DFT results

1. vitreous Y2Si2O7, one triplet O2 molecule: transition-state theory on rev-vdW-DF2 on r2SCAN+rVV10 geometries (remark: not checked against measurements; a learned potential made the glass; the search can miss sites where the gas takes an electron or reacts; uncertain by an order of magnitude or more; a real film may be far more permeable; in some cells a lower path may be missing, or what the saddle joins is unconfirmed, or the barrier is only a lower bound for its path, or the gas is partly an ion, which semilocal DFT favours, or some of the gas's spin passes to the glass, or one of the path's saddles is unconfirmed, so the barrier may be too low, or the top is approximate, as no saddle converged) log10 of the permeability in mol/(m s Pa) (dilute gas, 25 °C, median over 5 cells) -61.8, log10 of the permeability in mol/(m s Pa) (dilute gas, 200 °C, median over 5 cells) -44.7, log10 of the permeability in mol/(m s Pa) (dilute gas, 400 °C, median over 5 cells) -36.0, log10 of the permeability in mol/(m s Pa) (dilute gas, 900 °C, median over 5 cells) -27.1
2. vitreous WO3, one N2 molecule, at the limiting aperture of a single model cell, centered 3.34 Å from the closest atom of the undeformed glass, with a nearest contact of 3.12 Å from diffusant N to network O: transition-state theory on r2SCAN+rVV10 (remark: not checked against measurements; a learned potential made the glass; its cells are open ones, with large voids; the gas only turns or shifts at the saddle; the barrier is only a lower bound for its path; a lower path may be missing; uncertain by an order of magnitude or more; a real film may be far more permeable) log10 of the permeability in mol/(m s Pa) (that cell's, dilute gas, 25 °C) -10.9, log10 of the permeability in mol/(m s Pa) (that cell's, dilute gas, 200 °C) -11.6, log10 of the permeability in mol/(m s Pa) (that cell's, dilute gas, 400 °C) -11.8
3. vitreous GeS2, one Ne atom: transition-state theory on rev-vdW-DF2 on r2SCAN+rVV10 geometries (remark: not checked against measurements; a learned potential made the glass; uncertain by an order of magnitude or more; a real film may be far more permeable; in some cells the top is approximate, as no saddle converged, or the barrier is only a lower bound for its path) log10 of the permeability in mol/(m s Pa) (dilute gas, 25 °C, median over 5 cells) -18.4, log10 of the permeability in mol/(m s Pa) (dilute gas, 200 °C, median over 5 cells) -16.5, log10 of the permeability in mol/(m s Pa) (dilute gas, 400 °C, median over 5 cells) -15.5
4. vitreous Hf2Si2O5N2, one H2 molecule, at the limiting aperture of a single model cell, centered 1.77 Å from the closest atom of the undeformed glass, with a nearest contact of 1.83 Å from diffusant H to network O: transition-state theory on r2SCAN+rVV10 (remark: not checked against measurements; a learned potential made the glass; bonds of the glass change; what the saddle joins is unconfirmed; the barrier is only a lower bound for its path; uncertain by an order of magnitude or more; a real film may be far more permeable) log10 of the permeability in mol/(m s Pa) (that cell's, dilute gas, 25 °C) -43.4, log10 of the permeability in mol/(m s Pa) (that cell's, dilute gas, 200 °C) -32.3, log10 of the permeability in mol/(m s Pa) (that cell's, dilute gas, 400 °C) -26.7, log10 of the permeability in mol/(m s Pa) (that cell's, dilute gas, 900 °C) -21.0
5. amorphous Ga2O3, one Ar atom: transition-state theory on r2SCAN+rVV10 (remark: not checked against measurements; a learned potential made the glass; uncertain by an order of magnitude or more; a real film may be far more permeable; in some cells a lower path may be missing, or the top is approximate, as no saddle converged, or one of the path's saddles is unconfirmed, so the barrier may be too low, or what the saddle joins is unconfirmed) log10 of the permeability in mol/(m s Pa) (dilute gas, 25 °C, median over 5 cells) -83.4, log10 of the permeability in mol/(m s Pa) (dilute gas, 200 °C, median over 5 cells) -57.9, log10 of the permeability in mol/(m s Pa) (dilute gas, 400 °C, median over 5 cells) -44.9
6. vitreous As2Se3, one NO molecule: transition-state theory on PBE0-D3(BJ) on r2SCAN+rVV10 geometries (remark: not checked against measurements; a learned potential made the glass; the search can miss sites where the gas takes an electron or reacts; uncertain by an order of magnitude or more; a real film may be far more permeable; in some cells a lower path may be missing, or what the saddle joins is unconfirmed, or the gas is partly an ion, which semilocal DFT favours, or the gas only turns or shifts at the saddle, or the barrier is only a lower bound for its path) log10 of the permeability in mol/(m s Pa) (dilute gas, 25 °C, median over 5 cells) -26.7, log10 of the permeability in mol/(m s Pa) (dilute gas, 200 °C, median over 5 cells) -22.6, log10 of the permeability in mol/(m s Pa) (dilute gas, 400 °C, median over 5 cells) -20.5